DFT results

compound & case & theory & remark & result \\
\hline
SiO2 film on the Si(110) substrate & interstitial H (charge -1; 8.4 Å into the Si from the interface; nearest its centre are H at 0.0 Å, Si at 1.7 Å and Si at 2.4 Å) in a stack & PBEsol on HSE06 geometries & atoms' shifts narrowly missed their lab check; one small model of the interface & initial-state Si 2p binding-energy shift caused by the defect (one atom 4.2 Å from the defect's centre) -0.55 eV; initial-state Si 2p binding-energy shift caused by the defect (mean over 5 atoms 4.4 Å from the defect's centre) -0.26 eV \\
a-InGaZnO (In:Ga:Zn = 4:1:1) & In atom (neighbours O at 2.11, 2.15, 2.25, 2.30 and 2.55 Å; H at 1.80 Å; nearest metal In at 3.15 Å; 1.8 Å from the defect) at an O vacancy holding one H (charge -1; as H on metal; the missing O was bonded to 4 In; nearest metals In at 1.9 Å, In at 1.9 Å, In at 2.2 Å, In at 2.7 Å and In at 3.9 Å) & r²SCAN ΔSCF & not checked against measurements; a learned potential made the glass; it may ionize in a larger cell; metals trap two of the electrons, and in HSE06 such forms are almost never as stable as charge +1; without the cell's charged background, about 0.2 eV higher per unit of positive charge & core-level In 3d binding-energy shift (relative to its element's mean in the defect-free film) -0.08 eV \\